Simulation summary

Q: What does hybrid DFT (HSE06) give for MnPd2Pb (Fm-3m) (remark: without LO-TO splitting)?
A: The ω_max(Γ) is 158 cm⁻¹.

Task: estimate the DFT (r2SCAN) result for InGa4PAs4 (R3m) (remark: without LO-TO splitting).
Answer: ω_max(Γ) 362 cm⁻¹

Task: estimate the rev-vdW-DF2 result for Hf2TaAl (P4/mmm) (remark: without LO-TO splitting).
Answer: ω_max(Γ) 287 cm⁻¹

Q: What does DFT (PBEsol) give for Mg2HgZnS4 (P3m1) (remark: without LO-TO splitting)?
A: The ω_max(Γ) is 377 cm⁻¹.